Sn2ZrS4Te2 (space group P-3m1, trigonal), -2.25% uniaxial strain along [11-20] by r2SCAN+rVV10 -> mean transverse normal strain 0.642 %
Ba2PtNi3 (space group R-3m, rhombohedral), -2% uniaxial strain along [0001] by r2SCAN meta-GGA -> mean transverse normal strain 0.781 %
In3Ga3PAs5 (space group R3, rhombohedral), -1% uniaxial strain along [0001] by r2SCAN meta-GGA -> mean transverse normal strain 0.221 %
ordered Ge1.5Si1.5N4 (space group R3, rhombohedral), -3% uniaxial strain along [0001] by HSE06 hybrid DFT -> mean transverse normal strain 0.607 %
ordered Ge0.75Sn0.25Se0.5Te0.5 (space group P4mm, tetragonal), -1.6% uniaxial strain along [110] by HSE06 hybrid DFT -> mean transverse normal strain 0.071 %
Sr2Zn3Ga4Pb (space group P-4m2, tetragonal), -0.8% uniaxial strain along [110] by r2SCAN meta-GGA -> mean transverse normal strain 0.176 %
IrTe6Br3 (space group R-3c, rhombohedral), -0.75% uniaxial strain along [0001] by r2SCAN+rVV10 -> mean transverse normal strain 0.215 %
YCo3 (space group R-3m, rhombohedral), +0.8% uniaxial strain along [0001] by DFT (PBEsol) -> mean transverse normal strain -0.269 %
27H-SiC (space group P3m1), -0.5% uniaxial strain along [11-20] by HSE06 hybrid DFT -> mean transverse normal strain 0.073 %
YTeF (space group P63/mmc, hexagonal), +3.6% uniaxial strain along [11-20] by HSE06 hybrid DFT -> mean transverse normal strain -1.014 %
In2Ga5P7 (space group R3m), +1.5% uniaxial strain along [0001] by r2SCAN meta-GGA -> mean transverse normal strain -0.284 %
Ru8Si (space group I4/mmm, tetragonal), -2.4% uniaxial strain along [110] by r2SCAN meta-GGA -> mean transverse normal strain 0.824 %
Fe4Ni3 (space group I4/mmm, tetragonal), -3.6% uniaxial strain along [001] by r2SCAN meta-GGA -> mean transverse normal strain 1.471 %
Ta2SiSeTe (space group P3m1, trigonal), -2% uniaxial strain along [1-100] by r2SCAN+D3(BJ) -> mean transverse normal strain 0.496 %
ordered CdS0.8Se0.2 (space group I4/m, tetragonal), +1% uniaxial strain along [001] by r2SCAN meta-GGA -> mean transverse normal strain -0.273 %
Ag12CuIn3 (space group P4/mmm), -1.2% uniaxial strain along [110] by r2SCAN meta-GGA -> mean transverse normal strain 0.389 %
Nb2AlC MAX phase (space group P63/mmc), +2.4% uniaxial strain along [11-20] by r2SCAN meta-GGA -> mean transverse normal strain -0.623 %
ordered Cd0.25Hg0.75S0.5Te0.5 (space group R3m, rhombohedral), -1% uniaxial strain along [1-100] by r2SCAN meta-GGA -> mean transverse normal strain 0.372 %
Mg4GaSn5 (space group P4/mmm, tetragonal), +1% uniaxial strain along [110] by r2SCAN meta-GGA -> mean transverse normal strain -0.407 %
indium bismuthide (space group P4/nmm, tetragonal), +2% uniaxial strain along [110] by r2SCAN meta-GGA -> mean transverse normal strain -0.921 %
YCoIn5 (space group P4/mmm, tetragonal), +1.6% uniaxial strain along [001] by r2SCAN meta-GGA -> mean transverse normal strain -0.416 %
Sc4PdPt2Ga (space group R-3m), +1.5% uniaxial strain along [0001] by r2SCAN meta-GGA -> mean transverse normal strain -0.444 %
Co2Cu5Al (space group R-3m, rhombohedral), +1.5% uniaxial strain along [0001] by DFT (PBEsol) -> mean transverse normal strain -0.322 %
ordered In0.5Ga0.5As0.25Sb0.75 (space group R-3m, rhombohedral), -2.25% uniaxial strain along [0001] by r2SCAN meta-GGA -> mean transverse normal strain 0.931 %
Al3Cu4 (space group I4/mmm), -0.5% uniaxial strain along [001] by r2SCAN meta-GGA -> mean transverse normal strain 0.208 %
TaSbRh6 (space group P4/mmm, tetragonal), -3.6% uniaxial strain along [110] by r2SCAN meta-GGA -> mean transverse normal strain 0.982 %
LaGa6Al (space group P4/mmm, tetragonal), +1% uniaxial strain along [110] by r2SCAN meta-GGA -> mean transverse normal strain -0.599 %
TiSnPtSe6 (space group P3m1, trigonal), +2% uniaxial strain along [1-100] by r2SCAN+D3(BJ) -> mean transverse normal strain -0.674 %
LuCuO2 (space group R-3m, rhombohedral), -1.6% uniaxial strain along [1-100] by HSE06 hybrid DFT -> mean transverse normal strain 0.371 %
Rh5PtNi4 (space group P3m1, trigonal), -1.2% uniaxial strain along [0001] by DFT (PBEsol) -> mean transverse normal strain 0.346 %
PbSn2Mg2Te5 (space group I4mm, tetragonal), +2% uniaxial strain along [110] by HSE06 hybrid DFT -> mean transverse normal strain -0.177 %
CaInVF6 (space group P312, trigonal), +2% uniaxial strain along [0001] by HSE06 hybrid DFT -> mean transverse normal strain -0.357 %